| Formula | System | Functional | Remark | Height gain of the HfCl<sub>4</sub> after 602.02 fs [Å] | Height gain of the HfCl<sub>4</sub> after 671.02 fs [Å] |
|---|---|---|---|---|---|
| amorphous HfO<sub>2</sub> slab, bare before O was replaced by 2 Cl at 7.5 per nm² | recoil ejection of HfCl4 from the surface, 5.693 eV outward recoil normal to the surface applied to all of HfCl<sub>4</sub> including shared ligands, one trajectory, 2 Hf-Cl and 1 Cl-Hf bonds to the surface, Hf 1.39 Å below the highest atom, A = 1.19 nm², T = 0 K | r2SCAN molecular dynamics | a learned potential made the glass | 6.50 | 7.02 |